Computed values

According to r2SCAN+rVV10, Bi2Se3TeY6 (No. 12) has a wavelength at the reflectance minimum of 540 nm and a dip reflectivity R_dip of 28 %.

According to DFT-r2SCAN, B2MoV (No. 26) has an absorptive part of the interband relative permittivity at 0.5 eV of 89, an absorptive part of the interband relative permittivity at 0.75 eV of 46, an absorptive part of the interband relative permittivity at 1 eV of 32, an absorptive part of the interband relative permittivity at 1.25 eV of 26, an absorptive part of the interband relative permittivity at 1.5 eV of 23 and an absorptive part of the interband relative permittivity at 2 eV of 19.

According to DFT-r2SCAN, Al2Cu2Hf2NiPd (No. 115) (remark: metallic, and in good metals electrons carry most of the heat) has a Pugh's ratio B/G of 3.35, a P-wave velocity V_P of 4.77 km s⁻¹, a transverse sound velocity of 2.21 km s⁻¹, a Debye velocity of 2.49 km s⁻¹, a Debye temperature of 301 K and a minimum lattice thermal conductivity of 0.85 W/mK.

At the r2SCAN+rVV10 level, Sr8As5H (I-4) shows an average Bader charge of Sr of 1.38 e, an average Bader charge of As of -2.04 e and an average Bader charge of H of -0.82 e.

At the r2SCAN shifted to the HSE06 gap level, EuF8Y2 (No. 8) shows an index of refraction at 589 nm almost perpendicular to the ab-plane of 1.55, a refractive index at 589 nm in a direction 8° from the a axis of 1.57 and a n_b(589 nm) of 1.58.

At the DFT-r2SCAN level, Pt9ScZr2 (No. 123) shows an unscreened free-electron (Drude) plasma energy of 3.40 eV, a minimum unscreened plasma energy over polarizations of 3.32 eV, a position of the lowest plasmon resonance of 12.61 eV, a solar absorptance α_s (opaque) of 45 %, a visible light transmittance of a 10 nm film of 13 % and a hyperbolic window width of 0.00 eV.

According to DFT-r2SCAN, Rh2Sn4Y3 (No. 12) has a D(E_F) of 0.54 per eV per atom.

At the DFT-r2SCAN level, SrSnTeO6 (P312) shows a m_h* (ab plane) of 8.4 mₑ and a hole effective mass along c of 4.6 mₑ.

At the r2SCAN+rVV10 level, MgMnTe4 (No. 14) shows a hole mass along the b-axis of 0.27 mₑ, a m*_h,a of 0.39 mₑ and a hole effective mass along c of 0.92 mₑ.

At the r2SCAN+U level, Li3Mn4O12Pa (No. 204) shows a magnitude of the Mn quadrupole coupling constant of 15.8 MHz, a max. NQR freq. (Mn) of 4.75 MHz, a V_zz at the Pa nucleus of 0.00 ×10²¹ V/m², a V_zz at the O nucleus of 8.48 ×10²¹ V/m², an EFG asymmetry parameter η at the O site of 0.25 and a magnitude of the O quadrupole coupling constant of 5.25 MHz.

At the r2SCAN+U level, LiCrSi2O6 (C2/c) shows a single-crystal elastic constant C11 of 204 GPa, a single-crystal elastic constant C12 of 104 GPa, a single-crystal elastic constant C13 of 80.9 GPa, a single-crystal elastic constant C22 of 202 GPa, a single-crystal elastic constant C23 of 75.5 GPa and a single-crystal elastic constant C33 of 313 GPa.

At the DFT-r2SCAN level, Ba2Ag4Zn3Sn (P-4m2) shows an ε′(633 nm) of -15 and an optical dielectric constant (imaginary part, 633 nm) of 16.

According to DFT-r2SCAN, Ba7F34Sc7 (No. 12) has an electron effective mass m_n* (density of states) of 11 mₑ, an electron effective density of states (Nc) at 300 K of 8.6e+20 per cm³, a ΔE to next CB (same spin) of 0.01 eV, an energy offset to the CBM of the other spin channel of 0.10 eV, an effective mass of holes of 45 mₑ and a density-of-states mass m_d* for holes of 9.7 mₑ.

According to r2SCAN+rVV10, C11H9N3O (No. 2) has a V_zz at the O nucleus of -15.5 ×10²¹ V/m², an EFG asymmetry parameter η at the O site of 0.19, a magnitude of the O quadrupole coupling constant of 9.59 MHz and a max. NQR freq. (O) of 2.86 MHz.

According to DFT-r2SCAN, Fe4GeZn (No. 12) has an iron 3d density of states at the Fermi energy per eV per iron atom of 0.28, a zinc 3d density of states at the Fermi energy per eV per zinc atom of 0.010, a germanium 4s density of states at the Fermi energy per eV per germanium atom of 0.042 and a germanium 4p density of states at the Fermi energy per eV per germanium atom of 0.24.

According to r2SCAN+U+rVV10 shifted to the HSE06 gap, Br2Cs2I4V (No. 2) has a long-wavelength limit of the optical refractive index n_∞ of 2.38, an ε_inf of 5.68, an optical constant n at 589 nm of 1.94, a long-wavelength birefringence of 0.264, a birefringence at 589 nm of 0.276 and a photon energy hν at the 1 per micron onset of direct absorption of 1.14 eV.